Calculated properties

Q: What does DFT-r2SCAN give for the (100) surface of Fr2SnI4 (francium tin iodide) (space group I4/mmm) (9.2 Å film)?
A: The ionization energy is 4.8 eV.

Q: What does DFT-HSE06 give for the (001) surface of NaIn2I3 (space group Immm) (14.3 Å film)?
A: The ionization energy is 5.3 eV.

Task: estimate the DFT (LDA) result for the (100) surface of BiCaO2I (space group I4mm) (8.0 Å film).
Answer: ionization energy 5.6 eV

Task: estimate the DFT-HSE06 result for the (10-10) surface of Cd6S2Se3Te (space group P31m) (12.9 Å film).
Answer: ionization energy 6.3 eV

Task: estimate the HISS result for the (11-20) surface of MgHg2ZnS4 (magnesium mercury zinc sulfide) (space group R3m) (8.0 Å film).
Answer: ionization energy 6.9 eV

Task: estimate the r²SCAN+SOC result for the (100) surface of La2NBi (space group P4/nmm) (9.5 Å film).
Answer: ionization energy 2.7 eV

Task: estimate the HISS result for the point defect Ga_{Si} in a sheet of SiS2 (silicon disulfide) (4.17% Ga).
Answer: ionization energy 7.3 eV

Q: What does MS-PBEl give for the (100) surface of In3GaP4 (space group I-42m) (5.8 Å film)?
A: The ionization energy is 5.2 eV.

Task: estimate the r²SCAN+rVV10 result for a 2D slab of Mo3S2Se4 (remark: doubtful).
Answer: ionization energy 5.5 eV

Task: estimate the HISS result for the (11-20) surface of InGaF6 (space group R-3) (7.8 Å film).
Answer: ionization energy 12.2 eV

Q: What does r²SCAN+D3(BJ) give for the (100) surface of Cu2MgGeSe4 (space group I-42m) (14.3 Å film)?
A: The ionization energy is 5.9 eV.

Task: estimate the PBEsol+D3(BJ) result for the (001) surface of InAs (space group P42/mnm) (4.3 Å film).
Answer: ionization energy 5.3 eV
Experimentally, InAs (F-43m) has an ionisation energy of 5.3 eV (photoemission threshold).

Q: What does DFT-r2SCAN give for the (100) surface of Rb2MgCl2I2 (space group I4/mmm) (7.6 Å film)?
A: The ionization energy is 5.4 eV.

Q: What does DFT-r2SCAN give for the (11-20) surface of BaZrPd2Sb2 (barium zirconium palladium antimonide) (space group P-3m1) (9.1 Å film)?
A: The ionization energy is 3.6 eV.

Task: estimate the DFT-r2SCAN result for a 2D slab of Mg2SeI2.
Answer: ionization energy 6.5 eV

Q: What does DFT-HSE06 give for the (001) surface of barite (barium sulfate) (7.1 Å film)?
A: The ionization energy is 7.9 eV.

Q: What does DFT (LDA) give for a 2D slab of Sb6S4Se2Te3 (remark: doubtful)?
A: The ionization energy is 5.2 eV.

Task: estimate the HSEsol result for the (010) surface of Al2O3 (alumina) (space group C2/c) (5.7 Å film).
Answer: ionization energy 8.2 eV

Q: What does DFT-PBEsol give for the (11-20) surface of CsNaHgF6 (cesium sodium mercury fluoride) (space group P312) (8.9 Å film)?
A: The ionization energy is 7.6 eV.

Q: What does r²SCAN+D3(BJ) give for a sheet of HfZrS3Te (space group Pm) (1 layer)?
A: The ionization energy is 5.2 eV.

Q: What does DFT-PBEsol give for the (010) surface of HgCu2SiSeTe3 (space group Cm) (8.5 Å film) (remark: doubtful: the cells may differ in a second way, such as a distortion that only some of them made, so their differences needn't come from the stated change)?
A: The ionization energy is 5.2 eV.

Q: What does DFT-PBEsol give for the (100) surface of Cd3Zn2S5 (cadmium zinc sulfide) (space group Imm2) (4.0 Å film)?
A: The ionization energy is 6.0 eV.

Q: What does r²SCAN+D3(BJ) give for a sheet of Sn2O3 (space group C2/m) (1 layer)?
A: The ionization energy is 5.6 eV.

Q: What does DFT-r2SCAN give for the (11-20) surface of SnGe4S4Te (space group R3m) (5.8 Å film)?
A: The ionization energy is 4.8 eV.